formula, space group, theory, density of states within about 0.4 eV of the Fermi level [states/eV per atom], spin polarisation near the Fermi level [%], largest spin moment on one atom [μB]
Fe9MnPtPd, "Pm, no. 6", LDA (VWN), 1.210, -4.94, 2.622